Calculated properties

| Formula | Case | Functional | Remark | Energy of formation [eV/atom] |
|---|---|---|---|---|
| CdI2-type hafnium diselenide | atomically thin sheet, 1-layer | PBE+rVV10L | doubtful: it includes the strain energy of another functional's geometry | -1.27 |